the C–Cs pair (neutral atoms, isolated) (lowest electronic state found, relative to the separated-atom limit) was studied in scalar-relativistic MP2 (remark: not checked against measurements), where its interaction energy (1.6 Å apart) equals 4.261 eV, its interaction energy (1.8 Å apart) equals 1.368 eV, its interaction energy (2 Å apart) equals -0.051 eV and its interaction energy (2.2 Å apart) equals -1.284 eV.
Within r2SCAN+rVV10, Pca2₁ Hf<sub>0.5</sub>Zr<sub>0.5</sub>O<sub>2</sub> with 6.25% Sr on cation sites, compensated by vacancies on 3.12% of O sites (σ = 0, single SQS configuration, Hf<sub>15</sub>Zr<sub>15</sub>Sr<sub>2</sub>O<sub>62</sub>) (remark: not checked against measurements) is found to have a mean optical permittivity of 4.77.